Calculated properties

- bare W(110), surface W atom (bonded to 10 W, and to Hf of the adsorbate; level with the adsorbate-free surface's top heavy atom) beside the adsorbed product of the step Hf(NMe2)4 → Hf(NMe2)3* + NMe2*, coverage 0.88 per nm²: PBEsol ΔSCF on r2SCAN+rVV10 geometries (remark: its lab check passed, but had no case like this; the product may have lower forms) core-level W 4f7/2 binding energy (from the Fermi level, calibrated to one measured line) 30.94 eV, core-level W 4f7/2 binding-energy shift (relative to the substrate's own line) -0.45 eV